Task: estimate the OFR2 result for Al3CuPd2 (space group P-3m1, No. 164) (remark: doubtful: it includes the strain energy of another functional's geometry).
Answer: formation energy from the elements -0.66 eV per atom

Task: estimate the rVV10 result for NiMnSTe (space group R3m, No. 160).
Answer: formation energy from the elements -0.33 eV per atom

Task: estimate the r2SCAN+SOC result for ordered Ta1.5Nb1.5Pt (space group R32, No. 155) (remark: doubtful: it includes the strain energy of another functional's geometry).
Answer: formation energy from the elements -0.47 eV per atom

Q: What does PET-MAD-S 1.6 (machine-learned potential) give for SnMg3Se4 (space group I-42m, No. 121)?
A: The formation energy from the elements is -1.09 eV per atom.

Task: estimate the optB86b-vdW result for ZnSn2O3 (space group Pmmn, No. 59) (remark: doubtful: it includes the strain energy of another functional's geometry).
Answer: formation energy from the elements -1.33 eV per atom

Task: estimate the r2SCAN+D3(BJ) result for Ga6Te2Se3S (space group Cm, No. 8).
Answer: formation energy from the elements -0.59 eV per atom

Q: What does DFT-HSE06 give for ZnRhRuV (space group F-43m, No. 216) (remark: doubtful: it includes the strain energy of another functional's geometry)?
A: The formation energy from the elements is -0.57 eV per atom.

As measured, V2O5 (Pmmn) has a formation enthalpy of -373 kcal/mol (298 K).
Q: What does DFT (LDA) give for α-vanadium(V) oxide (remark: doubtful: it includes the strain energy of another functional's geometry)?
A: The formation energy from the elements is -2.56 eV per atom.

Task: estimate the DFT-HSE06 result for Ti3Al4C6 (space group R-3m, No. 166).
Answer: formation energy from the elements -0.50 eV per atom

Task: estimate the N12 result for ordered Sr3As1.5P0.5 (space group Cm, No. 8) (remark: doubtful: it includes the strain energy of another functional's geometry).
Answer: formation energy from the elements -0.84 eV per atom

Q: What does DFT-PBEsol give for Ba3O (space group Cmme, No. 67)?
A: The formation energy from the elements is -1.21 eV per atom.

Task: estimate the optPBE-vdW result for Ga8Cu3Ge4 (space group C2, No. 5) (remark: doubtful: it includes the strain energy of another functional's geometry).
Answer: formation energy from the elements 0.06 eV per atom